DFT results

Within r²SCAN on r²SCAN+rVV10 geometries, the reaction Si-CH3 + HCl → Si-Cl + CH4 of one molecule with one Si-CH3 bond in organosilicate glass (SiCOH) with two methyl groups to three Si (modelled as Si27C18O45H54) (at one 1.85 Å bond picked as typical, with the attacked Si bonded to 3 O and 1 C, and the leaving C to 3 H and 1 Si at angles of 108°, 112° and 113° to the bond) (remark: the same calculation in r2SCAN+rVV10 missed its lab check on reaction energies; the glass is a bond-switching model) is found to have a ΔE<sub>rxn</sub> (vs. free molecule + empty glass, by-product removed to the gas phase, negative = favourable) of -1.09 eV.
The reaction Hf-O + H2 → Hf-H + H-O of one molecule with one Hf-O bond in HfSiO<sub>4</sub> in non-crystalline form (at one 2.1 Å bond picked for a low transition state, with the attacked Hf bonded to 5 O, and the leaving O to 3 Hf at angles of 97° and 108° to the bond) was studied in r²SCAN on r²SCAN+rVV10 geometries (remark: the same calculation in r2SCAN+rVV10 missed its lab check on reaction energies; a learned potential made the glass; the search is unsure in glasses with a metal; the attacked bond doesn't fully break), where its energy change on reaction, starting from the free gas and the gas-free glass (negative when favoured) equals 1.02 eV.
Within optB88-vdW//r²SCAN+rVV10, the reaction O-H* + Ru(EtCp)2 → O-Ru(EtCp)* + EtCpH (Ru(EtCp)2 = bis(ethylcyclopentadienyl)ruthenium) at a full inhibitor layer of aniline (bound by aniline + OH* → C6H6N* + H2O; 3.6 per nm²) on wurtzite CoO(0001) with 5.7 bridging OH per nm² (a model of cobalt's native oxide) (1.40 nm² cell) (remark: not checked against measurements; other bonds change too; this method nearly closes the oxide's gap) is found to have a ΔE<sub>rxn</sub> (separated reactants → adsorbed products) of 0.69 eV and a ΔE<sub>r</sub> for non-interacting reactants going to non-interacting products of 0.87 eV.
Within optB88-vdW//rev-vdW-DF2, the reaction C2H4* → CH2CH* + H* on Co/Si-terminated CoSi2(110) (remark: not checked against measurements) is found to have a reaction energy with each species adsorbed separately of 0.41 eV.
Within rev-vdW-DF2, the reaction Ti(NH)F* → TiF* + NH* on N/Ti-terminated TiN(100) (remark: this method puts whole depositions too far uphill) is found to have a reaction energy with each species adsorbed separately of 2.40 eV.
Within ωB97M-V//r²SCAN+rVV10, the reaction O-H* + RuCpEt(CO)2 → O-Ru(C5H5)(CO)2* + C2H6 (RuCpEt(CO)2 = dicarbonyl(cyclopentadienyl)(ethyl)ruthenium) on amorphous TiO<sub>2</sub> film surface with an areal OH density of 4.1/nm² (1.46 nm² cell) (remark: not checked against measurements; one patch of a glass that a learned potential made) is found to have a ΔE<sub>rxn</sub> (separated reactants → adsorbed products) of -1.58 eV, a ΔE<sub>r</sub> for non-interacting reactants going to non-interacting products of -1.23 eV and a desorption energy E<sub>des</sub> of the gas-phase product of 0.35 eV.
the splitting of surface-bound SiN into adsorbed nitrogen and silicon atoms on Rh(111) was studied in RPBE//rev-vdW-DF2 (remark: not checked against measurements), where its reaction energy with each species adsorbed separately equals -0.48 eV.
Within RPBE//rev-vdW-DF2, the reaction SiCl3F* → SiCl2F* + Cl* on Ni-terminated δ-Ni2Si(100) (axes b < a < c) (remark: not checked against measurements) is found to have a reaction energy with each species adsorbed separately of -0.97 eV.